First-principles data

Calculations on hexagonal SnScCu [P6_3mc, no. 186] with HSE06 yield a frequency of the lowest Γ-point optical mode (negative values denote imaginary frequencies) of 98.31 cm^-1.
Calculations on MoOBr2I2 [C2/m] (+1.5% biaxial strain in the (001) plane) with LDA yield a DOS near EF (about ±0.2 eV) of 0.274 states/eV per atom, an elastic strain energy of 5.398 meV atom⁻¹ and a mean in-plane stress (negative in compression) of 2.185 GPa.
Calculations on tetragonal CuIr2Sc3 [P4/mmm, no. 123] with HISS yield a frequency of the lowest Γ-point optical mode (negative values denote imaginary frequencies) of 87.23 cm^-1.
Calculations on orthorhombic Rh2TaW3 [Fmm2, no. 42] with PET-MAD-S 1.6 (machine-learned potential) yield a cell volume per atom of 16.1 Å^3/atom.
Calculations on TaPd3 [R-3m] with r2SCAN yield an a-axis lattice constant of 5.568 Å, a unit-cell edge length c of 6.830 Å, a mass density of 13.59 g/cm³, an average distance from each atom to its closest neighbor of 2.784 Å and a mean separation ⟨d⟩ between tantalum and its 12 closest neighbors of 2.785 Å.
With PBEsol, we obtain for tetragonal Mg4RbP2As [P4/mmm, no. 123] ([100] axis strained by +3.6%, remaining dimensions unchanged) an elastic strain energy of 8.114 meV atom⁻¹ and a longitudinal stress in uniaxial tension (+) or compression (−) of 2.879 GPa.
With PBEsol, we obtain for hexagonal Au2ScMgSi2 [P-6m2, no. 187] (remark: without LO-TO splitting) a maximum zone-center phonon frequency (no LO-TO splitting) of 341 cm^-1.
Calculations on AuCd2AlSe4 [I-42m] with LDA (VWN) (remark: doubtful: the gap is so narrow that the bands may be crossed or inverted) yield a theoretical band-gap energy of 0.02 eV.
Calculations on ZrPtCuSn [F-43m] with PBEsol yield a cell volume per atom of 17.1 Å^3/atom.
With HSE06, we obtain for low-pressure magnesium boron nitride (under biaxial strain of +1% in the (11-20) plane, other dimensions fixed) an average distance from each atom to its closest neighbor of 1.747 Å, a minimum first-shell coordination distance d_min of Mg of 2.048 Å and a distance from Mg to its farthest first-shell neighbor of 2.152 Å.
With r2SCAN, we obtain for Ir2MnGa [P4/mmm] a heat of formation of -0.46 eV/atom.
Calculations on ZrZn2 [P63/mmc] with r2SCAN yield a DOS near EF (about ±0.2 eV) of 0.311 states/eV per atom, a free-carrier plasma energy averaged over all directions of 3.202 eV, a Drude ħω_p (ab-plane component) of 3.310 eV, a bare c-axis plasma frequency ωp,c of 2.974 eV, a direction-averaged ρλ of 23.33 10⁻¹⁶ Ω m² and a ρλ figure of merit for basal-plane transport of 21.19 10⁻¹⁶ Ω m².
Calculations on orthorhombic Zn2AuSrSi [Fmm2, no. 42] with PET-OMat-S (machine-learned potential) yield a highest zone-center phonon frequency of the computed cell of 284.4 cm^-1 and a ΔH_mix relative to SrAuZn3 (I4mm) and SrAuSi3 (I4mm) of -54.36 meV atom⁻¹.
Calculations on monoclinic Sc2Ba2O5 [C2/m, no. 12] with r2SCAN yield a heat of formation of -3.38 eV/atom.
With MACE-MPA-0 (machine-learned potential), we obtain for MnPtAg [I4mm] a heat of formation of -0.11 eV/atom.
With PET-OMat-S (machine-learned potential), we obtain for tetragonal GaIn2YN4 [P-42m, no. 111] a cell volume per atom of 15.5 Å^3/atom.